Calculated properties

MoGeSi (Pnma, orthorhombic) was studied in r2SCAN meta-GGA, where its density equals 7.32 g/cm³, its energy relative to competing phases equals -7 meV/atom, its energy of cohesion equals 5.04 eV per atom and its DOS(E_F) equals 0.10 per eV per atom.

Within r2SCAN meta-GGA, Mo3(P2O7)2 (P-1, triclinic) is found to have a density of 3.91 g/cm³, an energy relative to competing phases of 104 meV/atom and an energy of cohesion of 5.40 eV per atom.

CsNi4As2 (P63/mmc, hexagonal) was studied in r2SCAN meta-GGA, where its density equals 6.84 g/cm³, its energy relative to competing phases equals 43 meV/atom, its energy of cohesion equals 3.87 eV per atom and its DOS(E_F) equals 0.82 per eV per atom.

Sc2Se2S (C2/m, monoclinic) was studied in r2SCAN meta-GGA, where its density equals 4.01 g/cm³, its energy relative to competing phases equals 8 meV/atom and its energy of cohesion equals 5.25 eV per atom.

Within r2SCAN+rVV10, Sr2Eu2Te3 (R-3m, rhombohedral) is found to have a density of 5.33 g/cm³, an energy relative to competing phases of 79 meV/atom, an energy of cohesion of 3.96 eV per atom and a DOS(E_F) of 0.40 per eV per atom.

Measurements on Sc2Te3 (phase not stated) find a density of 5.29 g/cm³ and a cohesive energy of 4.38 eV per atom (heats of formation). Sc2Te3 (Fddd, orthorhombic) was studied in r2SCAN+rVV10, where its density equals 5.29 g/cm³, its energy relative to competing phases equals -51 meV/atom and its energy of cohesion equals 4.63 eV per atom.

ZrTaC (F-43m) was studied in r2SCAN meta-GGA, where its density equals 10.23 g/cm³, its energy relative to competing phases equals 144 meV/atom, its energy of cohesion equals 7.67 eV per atom and its DOS(E_F) equals 0.61 per eV per atom.

Within r2SCAN meta-GGA, Ta4GaSn2C2 (P-6m2, hexagonal) is found to have a density of 11.35 g/cm³, an energy relative to competing phases of 113 meV/atom, an energy of cohesion of 6.64 eV per atom and a DOS(E_F) of 0.39 per eV per atom.